Calculated properties

[r²SCAN+rVV10] aniline adsorbed on fluorinated wurtzite ZnO(10-10), with 11.9 F per nm², 0.75 intact molecules per nm² (remark: the surface is metastable, as it has a lower form; a bond of the surface opens): sum of the net atomic Bader charges over the adsorbate = 0.18 e, adsorption-induced change in vacuum level, ΔE_vac = -1.28 eV
[rev-vdW-DF2] adsorbed CHCHCHCH on silicon-terminated MoSi2(10-11) (hexagonal polymorph): Bader net charge Q_ads = -2.56 e, ΔWF on adsorption, 1.07 nm² per adsorbate = -0.61 eV, upper end of the adsorbate's harmonic vibrational spectrum = 3010 cm⁻¹
[rev-vdW-DF2] CH3C(CH)N* on Co/Si-terminated CoSi(100): Bader net charge Q_ads = -1.89 e, ΔWF on adsorption, 1.17 nm² per adsorbate = -0.53 eV, upper end of the adsorbate's harmonic vibrational spectrum = 3041 cm⁻¹
[rev-vdW-DF2] adsorbed CH3C on Mo(321): Bader net charge Q_ads = -0.97 e, ΔWF on adsorption, 1.11 nm² per adsorbate = -0.23 eV, upper end of the adsorbate's harmonic vibrational spectrum = 2987 cm⁻¹
[rev-vdW-DF2] CH3C adsorbed on Al/Co-terminated CoAl(110): Bader net charge Q_ads = -0.72 e, ΔWF on adsorption, 0.91 nm² per adsorbate = -0.42 eV, upper end of the adsorbate's harmonic vibrational spectrum = 2984 cm⁻¹
[r²SCAN+rVV10] B2H6 on free-standing monolayer MoS2 with 1/16 of the top-layer S atoms removed, 0.72 intact molecules per nm²: sum of the net atomic Bader charges over the adsorbate = -0.02 e, adsorption-induced change in vacuum level, ΔE_vac = -0.03 eV
[rev-vdW-DF2] Cp adsorbed on Ru/Si-terminated CsCl-type RuSi(110): Bader net charge Q_ads = -0.69 e, ΔWF on adsorption, 0.97 nm² per adsorbate = -0.82 eV, upper end of the adsorbate's harmonic vibrational spectrum = 3120 cm⁻¹
[r²SCAN+rVV10] NH3 adsorbed on H-terminated Si(111), with one H on each top Si atom, 0.87 intact molecules per nm²: sum of the net atomic Bader charges over the adsorbate = 0.01 e, adsorption-induced change in vacuum level, ΔE_vac = -0.45 eV
[rev-vdW-DF2] AlHCp adsorbed on Al/Rh-terminated RhAl(110) (remark: some starts fell apart, so it may be short-lived): Bader net charge Q_ads = 0.21 e, ΔWF on adsorption, 1.01 nm² per adsorbate = -0.62 eV, upper end of the adsorbate's harmonic vibrational spectrum = 3094 cm⁻¹
[rev-vdW-DF2] HfI2* on Si-terminated HfSi(210) (cell axes b < c < a): Bader net charge Q_ads = 0.09 e, ΔWF on adsorption, 1.07 nm² per adsorbate = -0.10 eV, upper end of the adsorbate's harmonic vibrational spectrum = 174 cm⁻¹
[r²SCAN+rVV10] HfCp2Cl2 adsorbed on bare Ru(0001), 0.99 intact molecules per nm² (remark: at best metastable, as a reacted form is lower in r2SCAN+rVV10): sum of the net atomic Bader charges over the adsorbate = -0.19 e, adsorbate-induced work-function shift, Δφ = -1.75 eV
[r²SCAN+rVV10] HBr precursor or reactant on an unpassivated β-Mo2N(001) surface, 0.69 intact molecules per nm² (remark: the surface is metastable, as it has a lower form; at best metastable, as a reacted form is lower in r2SCAN+rVV10): sum of the net atomic Bader charges over the adsorbate = -0.04 e, adsorbate-induced work-function shift, Δφ = -0.27 eV
[r²SCAN+rVV10] TiF4-adsorbed α-quartz SiO2 (0001) surface, 9.7 geminal silanol groups/nm², 0.70 intact molecules per nm²: sum of the net atomic Bader charges over the adsorbate = -0.12 e, adsorption-induced change in vacuum level, ΔE_vac = 0.59 eV
[r²SCAN+rVV10] MoCl5 adsorbed on TiN(111), with a full layer of O in the places of the next N, coverage 1.08 per nm², intact (remark: an idealized termination; a bond of the surface opens): sum of the net atomic Bader charges over the adsorbate = -0.61 e, adsorbate-induced work-function shift, Δφ = 0.08 eV, size of the Hirshfeld-partitioned spin moment on the adsorbed species = 1.96 μB
[rev-vdW-DF2] adsorbed BNB on Ir(111): Bader net charge Q_ads = 0.20 e, ΔWF on adsorption, 1.03 nm² per adsorbate = 0.03 eV, upper end of the adsorbate's harmonic vibrational spectrum = 1147 cm⁻¹
[r²SCAN+rVV10] adsorbed HBr on a fluorinated monoclinic HfO2 (-111) surface carrying 18.3 F atoms per nm², 0.76 intact molecules per nm² (remark: the surface is metastable, as it has a lower form): sum of the net atomic Bader charges over the adsorbate = 0.07 e, adsorption-induced change in vacuum level, ΔE_vac = -0.27 eV